Computed values

At the OFR2 level, HfMn3Co3Ni [R-3m, No. 166] shows a magnetic moment of 1.76 μB per atom. At the r²SCAN+rVV10 level, PtP2 [R-3m] shows a magnetic moment of 0.00 μB per atom.